Simulation summary

formula; symmetry; case; functional; transverse speed of sound in a polycrystal [km/s]; elastic Debye temperature [K]; experimental value
NbW3; Fm-3m; -; PET-OMAD-S (machine-learned potential); 2.432; 321.6; -
Pb3CaSe4; Pm-3m; -; PET-OMAD-S (machine-learned potential); 1.803; 197.7; -
In2AlP2As; P3m1; -; DFT-PBEsol; 2.774; 317.2; -
Rh3Pd; Pm-3m; -; PET-OMAD-S (machine-learned potential); 3.237; 448.9; -
Hg2TeSe; P-4m2; -; DFT-PBEsol; 1.293; 137.0; -
GaSb (gallium antimonide); -; -3.6% biaxial strain parallel to (001); DFT-PBEsol; 2.326; 256.3; unstrained GaSb (F-43m): transverse speed of sound 2.52 km/s, Debye temperature 266 K
Ba2NH (barium nitride hydride); R-3m; -1% biaxial strain parallel to (0001); DFT-PBEsol; 2.031; 236.7; -
Ba4TeSe3; Pm-3m; -; PET-OMAD-S (machine-learned potential); 1.933; 192.1; -
MgCa3Ge2; Pn-3m; -; PET-OMAD-S (machine-learned potential); 2.595; 282.9; -
CdZnS2; P-4m2; -; DFT-PBEsol; 2.286; 273.8; -
wurtzite boron phosphide; -; under uniaxial strain of +2% in the [0001] direction; DFT-PBEsol; 7.364; 1056; unstrained BP (F-43m): Debye temperature 985 K
Zn4TeS3; P-43m; -; PET-OMAD-S (machine-learned potential); 2.476; 297.6; -
Ir3Ag; Pm-3m; -; PET-OMAD-S (machine-learned potential); 2.417; 329.6; -
MgZn2O3; P3m1; +1% uniaxial strain along [0001]; DFT-PBEsol; 2.952; 434.0; -
Rh3Cu; Pm-3m; -; PET-OMAD-S (machine-learned potential); 2.949; 417.2; -
AlGaIn2N4; P-42m; -; DFT-PBEsol; 3.533; 499.1; -